DFT results

Q: What does r2SCAN+rVV10 give for nickel telluride (NiTe) in P42/m?
A: The formation energy is 0.00 eV per atom.
Experiment gives NiTe (NiAs type, P63/mmc) a formation enthalpy of -37.6 kJ/mol (298 K).

Task: estimate the r²SCAN result for thulium palladium silicide (TmPd2Si) in Pnma.
Answer: formation energy -1.03 eV per atom

Q: What does r²SCAN give for intermetallic HfTaRe in P4/nmm?
A: The formation energy is -0.32 eV per atom.

Task: estimate the r2SCAN+rVV10 result for CuGeAsSe in R3m.
Answer: formation energy -0.18 eV per atom

Task: estimate the r2SCAN+rVV10 result for sodium rhenium bromide (Na2ReBr6) in P-31m.
Answer: formation energy -1.03 eV per atom

Q: What does r²SCAN give for intermetallic Pt5Cu in Cmmm?
A: The formation energy is -0.10 eV per atom.

Task: estimate the r2SCAN+rVV10 result for Na24Er7BiBr48 in P-1.
Answer: formation energy -1.86 eV per atom

Q: What does r²SCAN give for hexagonal Laves phase PrOs2?
A: The formation energy is -0.06 eV per atom.